Computed values

Ir2Cu3Zn3 (Pmmm) | r²SCAN | bulk modulus: 190 GPa
Sn4Pd3Ir (Pm, monoclinic) | r²SCAN | states at the Fermi level per eV per atom of its element (Ir 5d): 0.38 | states at the Fermi level per eV per atom of its element (Pd 4d): 0.14 | states at the Fermi level per eV per atom of its element (Sn 5s): 0.056 | states at the Fermi level per eV per atom of its element (Sn 5p): 0.22
AlIn7Mg4 (P-3m1, trigonal) | r²SCAN | reflectance (450 nm): 86 % | reflectance (550 nm): 85 % | reflectance (633 nm): 84 % | reflectance (650 nm): 84 %
AgInGa4 (C2/m) | r²SCAN | mean Bader basin volume (Ag): 20.0 Å³ | mean Bader basin volume (In): 23.3 Å³ | mean Bader basin volume (Ga): 18.5 Å³